We ran CAM-B3LYP on orthorhombic magnesium cadmium mercury telluride Mg2CdHg2Te5 (#21) and found that its theoretical E_g is 3.92 eV. When tetragonal hafnium zirconium nitride Hf4ZrN4 (#87) is calculated with hybrid DFT (HSE06), the theoretical E_g is 0.00 eV. When tetragonal Ti-Mo compound Ti7Mo (#123) is calculated with DFT (PBEsol), the theoretical E_g is 0.00 eV. We ran HSEsol on tetragonal iron iridium gallium silicide Fe4Ir2GaSi (#115) and found that its theoretical E_g is 0.00 eV. We ran DFT (PBEsol) on tetragonal lanthanum nickel arsenide LaNiAs2 (#129) (+2% (001) biaxial strain) and found that its theoretical E_g is 0.00 eV. When rhombohedral In4Al2P3Sb2As (#146) (-2.25% biaxial (10-10) strain at constant perpendicular cell length) is calculated with GW (G₀W₀@r²SCAN), the theoretical E_g is 0.64 eV. When tetragonal Hg2MgSTe2 (#119) is calculated with hybrid DFT (HSE06), the theoretical E_g is 1.05 eV. We ran HSE06+D3(BJ) on trigonal Zr3S3Se2Te (#156) (+1.6% biaxial (0001) strain at constant perpendicular cell length) and found that its theoretical E_g is 0.00 eV. We ran HSEsol on cubic Ca3GeO5 (#215) (-1.5% (001) biaxial strain) and found that its theoretical E_g is 3.95 eV. When rhombohedral Np-Co compound NpCo2 (#166) is calculated with DFT (PBEsol), the theoretical E_g is 0.00 eV. When rhombohedral CO14 (#166) is calculated with HSE06+D3 (remark: doubtful: two programs disagree under rVV10), the theoretical E_g is 6.53 eV. We ran hybrid DFT (HSE06) on orthorhombic SnPtS2Te2 (#44) (under uniaxial strain of +1% in the [010] direction) (remark: doubtful) and found that its theoretical E_g is 0.22 eV.